* beta-Ga2O3(010) bearing 5.8 terminal OH/nm² and 5.8 bridging OH/nm², etch step *Ga + *OH + HBr(g) → *Ga-Br + H2O(g) (HBr turning OH into H2O), lateral cell size: 1.37 nm²: r²SCAN+rVV10 final-state length of the newly formed Ga–Br bond 2.48 Å
* bare In0.5Ga0.5As(110), etch step *GaBr2 + Br2(g) → *GaBr2-Br + Br (on 1 As), where Br is shared with In (Br2 splitting its Br-Br bond; once the site has reacted with 2 Br2), 1.46 nm² cell: r²SCAN+rVV10 (remark: the alloy is an ordered stand-in; the reference surface relaxed to a lower form) product-state length of the new Ga-Br bond 2.48 Å